Simulation summary

At the HSE06 level, a vacancy of Mo beside O on S's site in free-standing monolayer 2H-MoS2 (remark: not checked against measurements) shows a formation energy when neutral (from O2 gas, bcc Mo and α-S) of 6.57 eV.